Calculated properties

At the LDA level, Pb2O3 [R-3] shows a theoretical band gap of 1.2 eV. According to PBEsol+DMFT, Fe2Pd3Ni3 [Pm, #6] (+0.75% biaxial strain in the (001) plane) has a theoretical band gap of 0.0 eV. At the AM05 level, FeAlGe [I4mm, #107] shows a theoretical band gap of 0.0 eV. According to DD-r2SCANH, Na6Si2O7 [P2/c] (-1% biaxial strain in the (001) plane) has a theoretical band gap of 7.4 eV. According to r²SCAN, C9H8INO2S [P-1, #2] (at 1.5 GPa) has a theoretical band gap of 2.8 eV. According to HSE03, Ir3Pt4Cu [P4/mmm, #123] has a theoretical band gap of 0.0 eV. According to r²SCAN, Ag3Al5 [Cm, #8] (-1% biaxial strain in the (001) plane) has a theoretical band gap of 0.0 eV. At the r2SCAN+D3(BJ) level, La2Te2S [R-3m] (+3% biaxial strain in the (0001) plane, other dimensions held) shows a theoretical band gap of 1.6 eV.